First-principles data

monoclinic Cd$_{3}$Se$_{2}$S (space group Cc, #9) was studied in r2SCAN+rVV10, where its Cd root mean square displacement (1D RMSD) at 0 K equals 0.048 angstrom, its Se root mean square displacement (1D RMSD) at 0 K equals 0.046 angstrom and its S root mean square displacement (1D RMSD) at 0 K equals 0.054 angstrom.
Within r2SCAN, tetragonal ZrNbO$_{4}$ (space group I4$_{1}$md, #109) is found to have a spin-wave exchange stiffness D of 710 meV Å² and a magnetic exchange stiffness (A$_{ex}$) of 3.8 pJ/m.
Fm-3m Rb2Se(110) on Pna21 BiInO3(100) was studied in r2SCAN+rVV10 with HSE06 band edges, where its CBO (Rb$_{2}$Se − BiInO$_{3}$) equals -0.48 eV.
Within r2SCAN with HSE06 band edges, interstitial H in Ba3Ca2Si2N6 (space group C2/c) (in the growth that favours it most) (remark: further charges may be stable) is found to have a formation energy with the Fermi level at midgap of 0.68 eV.
an ErBi contact on β-Ga$_{2}$O$_{3}$(-201) was studied in r2SCAN with HSE06 band edges (remark: this method failed its lab check; 4f levels left out), where its Schottky barrier height for electrons equals -0.03 eV and its Schottky barrier height for holes equals 4.21 eV.
Within r2SCAN, Ti2Bi (space group I4/mmm) is found to have a phonon free energy F$_{ph}$(200 K) of 3 meV atom⁻¹.
tetragonal YPt$_{4}$Zn$_{8}$ (space group I4/mmm, #139) was studied in r2SCAN, where its electric field gradient (EFG) V$_{zz}$ at platinum nuclei equals -17.3 ×10²¹ V/m² and its η of the EFG at Pt equals 0.60.
Tl(0001) on a SrO-terminated cubic perovskite-type SrTiO$_{3}$(001) substrate was studied in r2SCAN+rVV10, where its interfacial separation equals 2.96 angstrom.